Within HSE06, substitutional defect (SH)_Te in an unsupported 2H-MoTe₂ monolayer (remark: such values missed their lab check) is found to have an E(1+/0) - E_VBM of 0.81 eV, a donor ionization energy (1+/0) of 0.76 eV, a CTL (+1/0) w.r.t. vacuum of -4.41 eV, an acceptor ionization energy (0/1-) of 1.34 eV, an E_CBM - E(0/1-) of 0.23 eV and a CTL (0/-1) w.r.t. vacuum of -3.88 eV. an antiparallel bilayer of SnSe2 sliding from AbC AcB to AbC BaC stacking (under a vertical pressure of 1 GPa, sites lettered from the bottom, anions in capitals) was studied in rev-vdW-DF2 (remark: the same calculation in r2SCAN+rVV10 missed its lab check; sensitive to the choice of valence shells), where its domain wall width w_shear (FK model) equals 2.45 nm. Within r2SCAN, an O atom (bonded to 4 In; 2.90 Å from the defect) at an O vacancy holding one H (charge +1; as H on metal; the missing O was bonded to 2 In and 2 Zn; nearest metals Zn at 2.0 Å, In at 2.2 Å, In at 2.2 Å, Zn at 2.5 Å and Zn at 3.5 Å) in amorphous In-Ga-Zn oxide (In:Ga:Zn = 2:1:1) (remark: not checked against measurements; a learned potential made the glass; without the cell's charged background, about 0.2 eV higher per unit of positive charge; with the core hole its sign may differ) is found to have an initial-state contribution to the O 1s binding energy shift from the average over O atoms in the defect-free film of 0.18 eV and an initial-state oxygen 1s core-electron binding energy minus that of the same atom without the defect of 0.20 eV. Within transition-state theory on rev-vdW-DF2//r2SCAN+rVV10, the reaction HfI4 → HfI3* + I* at a full inhibitor layer of ethanol (bound by EtOH → C2H5O* + ½ H2; 4.7 per nm²) on bare (111) face of copper (lateral cell area 1.48 nm², under 10 Pa of gas) (remark: not checked against measurements; a product has no bond to the surface, and might desorb; from a constrained structure, not a true saddle; includes a rearrangement of the surface; the inhibitors move aside, over an unknown barrier; with estimated vibrations) is found to have a log10(r_net / s⁻¹) per site at 150 °C, competing reactions neglected of 4.0, a log10(r_net / s⁻¹) per site at 250 °C, competing reactions neglected of 3.9 and a log10(r_net / s⁻¹) per site at 350 °C, competing reactions neglected of 3.8.